MACE-MPA-0 (machine-learned potential) run on β-Mn2V2O7 (C2/m), (110) surface, 10.2 Å film finished: surface energy = 0.46 J/m²
r²SCAN run on AuCuSn₈(100) surface (C222, #21), 12.9 Å thick (remark: doubtful: it includes the strain energy of another functional's geometry) finished: surface energy = 0.51 J/m²